DFT results

We ran DFT (r2SCAN) on Ru_Al at the CSL interface between NiAl(110) and wurtzite AlN(000-1) with N termination of the AlN (solute coverage 1 atom per 0.93 nm², 8:11 coincidence cell, 12.4° rotation, AlN strained 3.7% and -2.7%) (remark: this method missed its lab check; an idealized interface, with no sites tried inside the AlN; the conductor would break within itself first) and found that its ΔW_sep per solute atom (Rice-Wang), solute on the NiAl fracture surface, negative for embrittlement is 0.11 eV and its change in interfacial work of separation ΔW_sep per area, solute on the NiAl side after fracture is 0.02 J m-2.
We ran DFT-PBEsol on W substituting for Si at the Σ9 (221)[1-10] symmetric tilt grain boundary in fluorite CoSi2 (one solute atom per 1.27 nm²) (remark: not checked against measurements) and found that its Rice-Wang change in cleavage work per impurity atom (negative when embrittling), impurity at its minimum-energy site on either cleaved surface is 0.73 eV.
When Cu substituting for Al at the Σ5 (210)[001] symmetric tilt grain boundary in RuAl with the CsCl structure (area per solute atom of 1.19 nm²) is calculated with DFT (r2SCAN) (remark: not checked against measurements; the host has moments that may be an artifact), the Rice-Wang change in work of separation per solute atom, solute left in its as-cleaved position (negative if embrittling) is 0.35 eV, the Δ(2γ_int), solute left at its as-cleaved site is 0.05 J m-2 and the surface segregation energy from a substitutional site in bulk RuAl, solute left at its as-cleaved site (negative if bound) is -0.16 eV.
We ran DFT (r2SCAN) on interstitial F at the Si-terminated NiSi2(111)/N-terminated TiN(111) coincidence interface (solute coverage 1 atom per 0.88 nm², 7:12 coincidence cell, 10.9° rotation, TiN strained -2.8% and -2.8%) (remark: this method missed its lab check; an idealized interface, with no sites tried inside the TiN; the fracture surfaces are metastable; the conductor would break within itself first) and found that its ΔW_sep per solute atom (Rice-Wang), solute on the TiN fracture surface, negative for embrittlement is -1.53 eV and its change in interfacial work of separation ΔW_sep per area, solute on the TiN side after fracture is -0.28 J m-2.
When Cu segregated at the Σ9 (114)[1-10] symmetric tilt grain boundary in bcc W (area per solute atom of 0.85 nm²) is calculated with RPBE (remark: only its sign in r2SCAN was checked against measurements), the Rice-Wang change in work of separation per solute atom, solute left in its as-cleaved position (negative if embrittling) is -1.03 eV.
We ran DFT-PBEsol on Ta at the Σ5 (001) twist GB in fcc Cu (area per solute atom of 0.64 nm²) (remark: only its sign in r2SCAN was checked against measurements) and found that its Rice-Wang change in work of separation per solute atom, solute left in its as-cleaved position (negative if embrittling) is 1.29 eV.
When W occupying a Ni site at the coincidence-site-lattice Σ5 (210)[001] symmetric tilt boundary in fluorite NiSi2 (area per solute atom of 1.30 nm²) is calculated with DFT (r2SCAN) (remark: not checked against measurements; the cut leaves faces that lie above the crystal's plain ones), the Rice-Wang change in cleavage work per impurity atom (negative when embrittling), impurity at its minimum-energy site on either cleaved surface is 0.90 eV, the change in work of separation per area, solute in the most favourable surface site on either side of the fracture is 0.11 J m-2 and the surface segregation energy from a substitutional site in bulk NiSi2, solute at its most stable site on either fracture surface (negative if bound) is -0.82 eV.
When Ti in place of Ni at the NiAl(110)/Ta(110) (bcc) coincidence interface (0.70 nm² of interface per solute atom, supercell with 2:3 surface cells, rotation angle 0°, in-plane strains in Ta of 0.1% and 0.1%) is calculated with DFT (r2SCAN) (remark: this method missed its lab check; an idealized interface, with no sites tried inside the Ta; the conductor would break within itself first), the solute-induced change in the work of separation per solute atom in the Rice-Wang model, solute on the Ta side after fracture (negative = embrittling) is 0.50 eV and the ΔW_sep (solute on the Ta fracture surface) is 0.12 J m-2.
We ran RPBE on Ru substituting for Si at the coincidence interface of Si-terminated CoSi2(111) with Ru(0001) (0.86 nm² of interface per solute atom, supercell with 7:13 surface cells, rotation angle 5.2°, in-plane strains in Ru of 2% and 2%) (remark: the same calculation in r2SCAN missed its lab check; an idealized interface, with no sites tried inside the Ru; the conductor would break within itself first) and found that its ΔW_sep per solute atom (Rice-Wang), solute on the CoSi2 fracture surface, negative for embrittlement is -0.55 eV.
When Pt at the Rh(111)/α-Al2O3(0001) coincidence interface with Al-terminated α-Al2O3 (solute coverage 1 atom per 0.75 nm², 3:1 coincidence cell, 30° rotation, Al2O3 strained -2.2% and -2.2%) is calculated with DFT (r2SCAN) (remark: this method missed its lab check; an idealized interface, with no sites tried inside the Al2O3; the cell's two interfaces act on each other across the thin layer; the host has moments that may be an artifact), the solute-induced change in the work of separation per solute atom in the Rice-Wang model, solute on the Rh side after fracture (negative = embrittling) is -0.38 eV and the ΔW_sep (solute on the Rh fracture surface) is -0.08 J m-2.
We ran DFT-PBEsol on Mo substituting for W at the (114)[1-10] symmetric tilt grain boundary in C11b WSi2 (one solute atom per 0.82 nm²) (remark: not checked against measurements) and found that its Rice-Wang change in cleavage work per impurity atom (negative when embrittling), impurity at its minimum-energy site on either cleaved surface is -0.01 eV.
When Ti substituting for Al at the coincidence interface of Al3Sc(111) with N-terminated TiN(111) (one solute atom per 0.87 nm², matched at 1:4 surface cells, rotated by 0°, TiN strained by -3.4% and -3.4%) is calculated with RPBE (remark: the same calculation in r2SCAN missed its lab check; an idealized interface, with no sites tried inside the TiN; the conductor would break within itself first), the ΔW_sep per solute atom (Rice-Wang), solute on the Al3Sc fracture surface, negative for embrittlement is 1.66 eV.
We ran DFT (r2SCAN) on In at the (10-13)[1-210] symmetric tilt grain boundary in hcp Ru (one solute atom per 0.67 nm²) (remark: only its sign was checked against measurements; the host has moments that may be an artifact) and found that its Rice-Wang change in cleavage work per impurity atom (negative when embrittling), impurity at its minimum-energy site on either cleaved surface is -1.91 eV and its change in work of separation per area, solute in the most favourable surface site on either side of the fracture is -0.46 J m-2.
When H interstitial at the coincidence-site interface between θ-CuAl2(001) (Al-terminated) and WC-type TaN(0001) (Ta-terminated) (solute coverage 1 atom per 1.08 nm², 3:15 coincidence cell, 15° rotation, TaN strained 0.1% and -3.7%) is calculated with RPBE (remark: the same calculation in r2SCAN missed its lab check; an idealized interface, with no sites tried inside the TaN; the conductor would break within itself first; the fracture surfaces are metastable), the ΔW_sep per solute atom (Rice-Wang), solute on the CuAl2 fracture surface, negative for embrittlement is -0.33 eV.
When Ga at the coincidence interface of Cu(111) with Si-terminated 3C-SiC(111) (one solute atom per 0.72 nm², matched at 13:9 surface cells, rotated by 13.9°, SiC strained by -1.4% and -1.4%) is calculated with DFT (r2SCAN) (remark: this method missed its lab check; an idealized interface, with no sites tried inside the SiC; the conductor would break within itself first), the solute-induced change in the work of separation per solute atom in the Rice-Wang model, solute on the Cu side after fracture (negative = embrittling) is -0.42 eV and the ΔW_sep (solute on the Cu fracture surface) is -0.09 J m-2.
When Ti at a Ni site of the [-111] Σ7 (321) symmetric tilt grain boundary in NiAl with the CsCl structure (area per solute atom of 0.92 nm²) is calculated with RPBE (remark: not checked against measurements), the Rice-Wang change in work of separation per solute atom, solute left in its as-cleaved position (negative if embrittling) is 0.30 eV.
When Mn substituted for Si at the coincidence interface of tetragonal MoSi2(110) and the Si-terminated 3C-SiC(111) surface (solute coverage 1 atom per 0.71 nm², 4:9 coincidence cell, 0.1° rotation, SiC strained -2% and -2.3%) is calculated with RPBE (remark: the same calculation in r2SCAN missed its lab check; an idealized interface, with no sites tried inside the SiC), the ΔW_sep per solute atom (Rice-Wang), solute on the MoSi2 fracture surface, negative for embrittlement is -0.34 eV.
We ran DFT-PBEsol on interfacial Sb in the Cu(111)/bcc-Ta(110) coincidence-lattice supercell (0.78 nm² of interface per solute atom, supercell with 14:10 surface cells, rotation angle 10.2°, in-plane strains in Ta of 3.1% and -2.7%) (remark: the same calculation in r2SCAN missed its lab check; an idealized interface, with no sites tried inside the Ta; the conductor would break within itself first) and found that its solute-induced change in the work of separation per solute atom in the Rice-Wang model, solute on the Ta side after fracture (negative = embrittling) is -1.71 eV.
When interfacial Ru in the Ir(111)/bcc-Ta(110) coincidence-lattice supercell (0.77 nm² of interface per solute atom, supercell with 6:5 surface cells, rotation angle 19.5°, in-plane strains in Ta of 0.8% and -1.3%) is calculated with DFT-PBEsol (remark: the same calculation in r2SCAN missed its lab check; an idealized interface, with no sites tried inside the Ta; the conductor would break within itself first), the solute-induced change in the work of separation per solute atom in the Rice-Wang model, solute on the Ta side after fracture (negative = embrittling) is 0.25 eV.
We ran DFT-PBEsol on interstitial N at the coincidence interface of C54 TiSi2(001) with N-terminated wurtzite AlN(000-1) (one solute atom per 0.79 nm², matched at 4:9 surface cells, rotated by 0.1°, AlN strained by 2.5% and 1.9%, with a the shortest axis and c the longest) (remark: the same calculation in r2SCAN missed its lab check; an idealized interface, with no sites tried inside the AlN; on the faces it's nearly two separate defects; the fracture surfaces are metastable; may depend strongly on the coverage; the conductor would break within itself first) and found that its ΔW_sep per solute atom (Rice-Wang), solute on the TiSi2 fracture surface, negative for embrittlement is -0.41 eV.
We ran DFT-PBEsol on Mn at the Mo(110)/β-Si3N4(0001) coincidence interface (solute coverage 1 atom per 1.05 nm², 15:2 coincidence cell, 19.5° rotation, Si3N4 strained 3.6% and 1.5%) (remark: the same calculation in r2SCAN missed its lab check; an idealized interface, with no sites tried inside the Si3N4; the fracture surfaces are metastable; the parted face has a broken bond, near which the guest sits; includes a transfer of charge that parted faces wouldn't have) and found that its ΔW_sep per solute atom (Rice-Wang), solute on the Si3N4 fracture surface, negative for embrittlement is -1.29 eV.
We ran DFT (r2SCAN) on Ni at the coincidence-site interface formed by Ru(0001) and 3C-SiC(111) with Si termination (solute coverage 1 atom per 0.76 nm², 4:3 coincidence cell, 30° rotation, SiC strained 1.4% and 1.4%) (remark: this method missed its lab check; an idealized interface, with no sites tried inside the SiC; includes a transfer of charge that parted faces wouldn't have) and found that its ΔW_sep per solute atom (Rice-Wang), solute on the SiC fracture surface, negative for embrittlement is 0.33 eV and its change in interfacial work of separation ΔW_sep per area, solute on the SiC side after fracture is 0.07 J m-2.
When Al substituting for Ti at the Σ3 (112)[1-10] symmetric tilt grain boundary in rock-salt TiN (area per solute atom of 0.88 nm²) is calculated with RPBE (remark: not checked against measurements), the Rice-Wang change in cleavage work per impurity atom (negative when embrittling), impurity at its minimum-energy site on either cleaved surface is -0.12 eV.
When interstitial Cu at the Σ7 (21-30) twin boundary in WC-type TaN (one solute atom per 0.90 nm²) is calculated with RPBE (remark: not checked against measurements; it's nearly two separate defects in one place; the fracture surfaces are metastable; the cut leaves faces that lie above the crystal's plain ones), the Rice-Wang change in cleavage work per impurity atom (negative when embrittling), impurity at its minimum-energy site on either cleaved surface is -2.12 eV.
We ran DFT (r2SCAN) on Nb substituting for Al at the Σ3 (111)[1-10] symmetric tilt grain boundary in CsCl-type RhAl (one solute atom per 0.61 nm²) (remark: not checked against measurements; the fracture surfaces are metastable) and found that its Rice-Wang change in cleavage work per impurity atom (negative when embrittling), impurity at its minimum-energy site on either cleaved surface is -1.16 eV, its change in work of separation per area, solute in the most favourable surface site on either side of the fracture is -0.30 J m-2 and its surface segregation energy from a substitutional site in bulk RhAl, solute at its most stable site on either fracture surface (negative if bound) is -1.57 eV.
When substitutional P_Ti at the coincidence-site interface of C54-structure TiSi2(001) with a graphene bilayer (solute coverage 1 atom/0.59 nm², coincidence of 1:4 surface cells, twist angle 0.1°, in-plane strain in graphene of -2.8% and -3.4%, axes ordered a < b < c) is calculated with RPBE+D4 (remark: the same calculation in r2SCAN missed its lab check; an idealized interface, with no sites tried inside the graphene; may depend strongly on the coverage; the fracture surfaces are metastable), the ΔW_sep per solute atom (Rice-Wang), solute on the TiSi2 fracture surface, negative for embrittlement is 0.32 eV.
When Mg at the Σ19 (116)[1-10] symmetric tilt grain boundary in bcc Mo (one solute atom per 0.61 nm²) is calculated with DFT (r2SCAN) (remark: only its sign was checked against measurements), the Rice-Wang change in cleavage work per impurity atom (negative when embrittling), impurity at its minimum-energy site on either cleaved surface is -1.30 eV and the change in work of separation per area, solute in the most favourable surface site on either side of the fracture is -0.34 J m-2.
When Pb at the coincidence-site interface joining Mo(001) to TiN(001) (solute coverage 1 atom per 0.79 nm², 8:9 coincidence cell, 45° rotation, TiN strained -0.7% and -0.7%) is calculated with DFT (r2SCAN) (remark: this method missed its lab check; an idealized interface, with no sites tried inside the TiN), the ΔW_sep per solute atom (Rice-Wang), solute on the TiN fracture surface, negative for embrittlement is 0.29 eV and the change in interfacial work of separation ΔW_sep per area, solute on the TiN side after fracture is 0.06 J m-2.
We ran DFT (r2SCAN) on Zr substitution for Ti at the (113) TB of C54 TiSi2 (Γ = 1/0.72 atoms/nm², orthorhombic axes labelled so that a < b < c) (remark: not checked against measurements; the fracture surfaces are metastable) and found that its Rice-Wang change in cleavage work per impurity atom (negative when embrittling), impurity at its minimum-energy site on either cleaved surface is -0.27 eV, its change in work of separation per area, solute in the most favourable surface site on either side of the fracture is -0.06 J m-2 and its surface segregation energy from a substitutional site in bulk TiSi2, solute at its most stable site on either fracture surface (negative if bound) is -0.71 eV.